| Formula | Space group | Case | Method | Nanoparticle formation energy at a size of 5 nm, from slabs relaxed only with a machine-learned interatomic potential [eV per atom] |
|---|---|---|---|---|
| monoclinic Zn2SnGeN4 | Pc | - | r2SCAN, with faces that PET-OMat relaxed and DFT didn't | -0.059 |
| Heusler ThAu2In | - | - | r2SCAN, with faces that PET-OMat relaxed and DFT didn't | -0.529 |
| tetragonal LaIr2In2 | P4/nmm | face: (0 0 1) | r2SCAN, with faces that PET-OMat relaxed and DFT didn't | -0.360 |